Computed values

PET-OMat-S (machine-learned potential) predicts that WMoGa (I4mm, No. 107) has a G$_H$ of 84.72 GPa, an E$_{Hill}$ of 222.4 GPa, an elastic modulus C$_{11}$ of 286.2 GPa, an elastic modulus C$_{12}$ of 163.7 GPa, an elastic modulus C$_{13}$ of 153.9 GPa and an elastic modulus C$_{33}$ of 267.0 GPa.
r2SCAN+D3(BJ)-ATM predicts that La$_4$Y$_2$O$_9$ (P-3m1, No. 164) has a mean atomic volume of 15 Å3/atom.
r2SCAN meta-GGA predicts that cubic Fr₂KYI₆ (Fm-3m) (on the lattice of Fr2KYBr6) (remark: without LO-TO splitting) has a highest-frequency Γ mode without LO–TO splitting of 239 cm⁻¹.
SCAN predicts that ZrIr2Ga (I4/mmm) has a computed band-gap energy of 0.0 eV.
DFT (PBEsol) gives NiIr2 (P-3m1) a Debye temperature (elastic) of 437.0 K.
DFT (PBEsol) predicts that ordered Lu$_2$Se$_{2.5}$S$_{0.5}$ (Pm, No. 6) has a frequency of the lowest Γ-point optical mode (negative values denote imaginary frequencies) of 41.59 cm⁻¹, an ε$_∞$ (isotropic average) of 7.285 and a static refractive index n(0) averaged over directions of 2.699.
AM05 predicts that MnZnSe2 (R-3m) (remark: not the ground state; doubtful: it includes the strain energy of another functional's geometry) has an enthalpy of formation of -0.3 eV/atom.
DFT (PBEsol) gives Hf2Au3 (P4/nmm) an enthalpy of formation of -0.6 eV/atom.
PET-OMat-S+D3(BJ) (machine-learned potential) predicts that H2AlBr5 (P1) (remark: without LO-TO splitting) has a highest-frequency Γ mode without LO–TO splitting of 2275 cm⁻¹.
SevenNet-0 (machine-learned potential) gives ordered Sc$_3$Ta$_{0.5}$Nb$_{0.5}$O (Fm-3m, No. 225) a bulk modulus B of 221 GPa.
HSE06 hybrid DFT gives marcasite-type ruthenium diarsenide (Pnnm, No. 58) (+1% axial strain in the [001] direction) a computed smallest valence-to-conduction band gap at the same k-point of 1.534 eV.
r2SCAN+D3(BJ)-ATM gives Y3Sc2In2N7 (R-3m) an enthalpy of formation of -1.5 eV/atom.
TPSS predicts that ScSi (scandium monosilicide) (Pnma, No. 62) has a computed band-gap energy of 0.0 eV. As measured, ScSi (Cmcm) has a band gap of 0 eV (metallic, no gap).
optB88-vdW predicts that K$_2$LiP (R3m, No. 160) (remark: doubtful: it relaxed to a cell whose proportions differ from the given one's by over 8%) has an electron effective mass m* of 0.18 mₑ.
DFT-LDA gives YAgGe2S4 (P2/m) an enthalpy of formation of -0.9 eV/atom.
DFT-LDA gives BaAl$_2$SiSe$_6$ (P1, No. 1) an enthalpy of formation of -1.0 eV/atom.